DFT results

Zr₄Rh₄Bi₃Sb in P-43m, cubic | DFT-PBEsol | volume 21 Å³ per atom
Cd2SiO4 in C2/m | DFT (LDA) | volume 11 Å³ per atom
Rb₂AuCuTe₂ in C2/m, monoclinic | PBEsol+D3(BJ) | hole mass (harmonic mean over directions) 0.559 m_e
carbon dioxide (CO₂) in R-3m, rhombohedral, pressurized to 1.5 GPa | r²SCAN+D3(BJ) (remark: doubtful: two programs disagree under rVV10) | calculated smallest direct gap 8.325 eV
ilmenite cadmium metastannate | PET-OMAD-S (machine-learned potential) | lowest optical phonon at the zone centre (negative if imaginary) 100.8 cm⁻¹ | mean lattice thermal conductivity at 300 K 6.491 W/(m K) | lattice thermal conductivity across the c axis at 300 K 7.122 W/(m K) | lattice thermal conductivity along the c axis at 300 K 5.228 W/(m K) | mean lattice thermal conductivity at 300 K with a single isotope of each element 6.581 W/(m K)
WIr₂Cu in I4/mmm, tetragonal | PET-OMat-S (machine-learned potential) | shear modulus (Hill average) 120.7 GPa | Young's modulus (Hill average) 316.8 GPa | elastic constant C11 374.9 GPa | elastic constant C12 215.8 GPa | elastic constant C13 237.9 GPa | elastic constant C33 408.9 GPa
orthorhombic platinum monosilicide, (100) plane strained biaxially by +1.5% | SevenNet-l3i5 (machine-learned potential) | energy relative to the unstrained cell 4.103 meV/atom | mean in-plane stress, positive in tension 2.792 GPa
Zr₃S₄Te₂ in P-3m1, trigonal, (0001) plane strained biaxially by -1% | r²SCAN+rVV10 | strain normal to the (0001) plane 0.501 %
SrPtAs in P6₃/mmc, hexagonal | RPA@r²SCAN | energy of formation -1.1 eV per atom
NbSnS₂Se₂ in P-3m1, trigonal, (0001) plane strained biaxially by -1.2% | DFT (LDA) | calculated band gap 0.0 eV
YFe₂GeSi in I4mm, tetragonal | DFT-r2SCAN (remark: doubtful: it relaxed to a cell whose proportions differ from the given one's by over 8%) | density of states within about 0.2 eV of the Fermi level 0.297 states/eV per atom | spin polarisation near the Fermi level 6.58 % | largest spin moment on one atom 2.679 μB
TiCu3 in Pm-3m | DFT-r2SCAN | lowest optical phonon at the zone centre (negative if imaginary) 140.7 cm⁻¹